Calculated properties

* reaction HF* → F* + H* on Si-terminated IrSi(011) (axes b < a < c) precovered with 10.2 F per nm², in-plane cell area 1.57 nm²: rev-vdW-DF2 (remark: the layer has a lower arrangement that the search missed; the surface itself rearranges; counts from the reactant's rearranged layer; the search may have missed a lower arrangement of the layer; may include a further rebuilding of the surface) TS F···H distance (bond cleavage) 1.38 Å, absolute value of the transition-state imaginary frequency, frozen slab 805 cm^-1, net atomic Bader charges summed over the adsorbate in the transition state -0.33 e, ΔZPE‡ (forward) -0.14 eV